Formula, Case, Method, V‡ per cation site [Å3], Computed electronic band gap (at the transition state) [eV]
polar orthorhombic (Pca21) ZrO2 with Sn on 18.8% of the cation sites, "stress-free, one quasi-random Zr26Sn6O64 cell, uniform polarization reversal through the tetragonal structure", r2SCAN+rVV10, 34.06, 4.26